Calculated properties

We ran r2SCAN on Mn occupying an interfacial Si site in the coincidence-matched Si-terminated CoSi2(111)/N-terminated WC-type TaN(0001) heterostructure (most stable site, one solute atom per 0.86 nm², matched at 7:12 surface cells, rotated by 10.9°, TaN strained by -2.2% and -2.2%) (remark: an idealized interface, with no sites tried inside the TaN; a lower structure may exist; the clean interface may be only metastable) and found that its Voronoi volume of the Mn solute is 10.6 Å³.